[MS0] Ge₄NbNi₃Ti₄ in Pm: density of states within about 0.4 eV of the Fermi energy = 0.665 states/eV per atom
[rVV10] HfSeTe in Cm, point defect I_Te (site 4 of 5), 1 in 10: density of states within about 0.4 eV of the Fermi energy = 0.282 states/eV per atom
[LDA] CdZn3Te4 in R3m, neutral Cd-on-Te antisite (site 4 of 4), 32-atom cell, from the pure elements (remark: doubtful: it includes the strain energy of another functional's geometry): energy of formation = 3.0 eV
[GGA-PBEsol] GdLa2O3 in P-3m1 (remark: without LO-TO splitting): highest phonon wavenumber at q = 0 (without LO–TO splitting) = 364 1/cm